Simulation summary

SbB3N3Cl3 [P21] was studied in r2SCAN+rVV10, where its cell volume per atom equals 19 Å³ per atom.
Within RPBE, a HgMo3Te3(11-20) slab [P63/m] is found to have a RPBE adsorption energy of H of 0.70 eV, an OH adsorption energy (RPBE) of 1.39 eV and a RPBE ΔΔE_ads (H − OH) of -0.69 eV.
Within r2SCAN+rVV10, against HSE06's band edges, interstitial H in In2Al2SbAs3 [C2] is found to have a donor ionization energy ΔED from the conduction band edge of 0.59 eV, a defect acceptor level above the valence band edge of 0.67 eV, a distance of the deepest charge transition level from the closer band edge of 0.59 eV and a formation energy of H_i⁺ at the VBM of 1.13 eV.
Within r2SCAN, the (10-11) surface of Ba3CrN3 [P63/m] (no spin) is found to have a work function φ of 2.1 eV.